Calculated properties

[WC] TaNb4VN6 (space group P4/mmm), at 5 GPa: average DOS within approximately ±0.4 eV of the Fermi level = 0.502 states/eV per atom, spin polarization P close to the Fermi level = 7.55 %, largest single-site spin moment (m_max) = 0.965 μB
[SCAN] CrTiCN (space group Cm): average DOS within approximately ±0.4 eV of the Fermi level = 0.135 states/eV per atom, largest single-site spin moment (m_max) = 2.293 μB
[PBEsol] CoNiSi4 (space group P4/mmm, tetragonal): average DOS within approximately ±0.4 eV of the Fermi level = 0.201 states/eV per atom
[PBEsol] Cu3Sb4V2 (space group P63/mmc, hexagonal), uniaxially strained by -2.25% along [1-100], zero transverse strain: average DOS within approximately ±0.4 eV of the Fermi level = 0.445 states/eV per atom, energy relative to the unstrained structure = 6.440 meV per atom, uniaxial stress (tension positive) = -5.011 GPa
[PBEsol] O2V(B), +3.6% [010]/[001] shear strain: average DOS within approximately ±0.4 eV of the Fermi level = 0.431 states/eV per atom, spin polarization P close to the Fermi level = 82.17 %, largest single-site spin moment (m_max) = 0.792 μB, energy relative to the unstrained structure = 2.918 meV per atom, tangential stress = 2.346 GPa
[r2SCAN] Ti3C2Si (space group P63/mmc): average DOS within approximately ±0.4 eV of the Fermi level = 0.303 states/eV per atom
[vdW-DF] B2Mo (space group P63/mmc, hexagonal): average DOS within approximately ±0.4 eV of the Fermi level = 0.292 states/eV per atom
[r2SCAN] VMoN2 (space group P-3m1): average DOS within approximately ±0.4 eV of the Fermi level = 0.471 states/eV per atom
[LDA] Ni9SbSn2 (space group I4/mmm, tetragonal), uniaxially strained by +3% along [100], zero transverse strain (remark: doubtful: the average over energy may be far from the value at the Fermi level itself, and can even change the other way): average DOS within approximately ±0.4 eV of the Fermi level = 0.942 states/eV per atom
[PBEsol] C14 Al2Hf: average DOS within approximately ±0.4 eV of the Fermi level = 0.354 states/eV per atom
[LAK] MnFe2Ni9 (space group Cmmm), +3% biaxial strain in the (100) plane, other dimensions held: average DOS within approximately ±0.4 eV of the Fermi level = 0.418 states/eV per atom, spin polarization P close to the Fermi level = -38.86 %, largest single-site spin moment (m_max) = 3.719 μB
[PBE] Hf3NbO8 (space group C222, orthorhombic): average DOS within approximately ±0.4 eV of the Fermi level = 0.329 states/eV per atom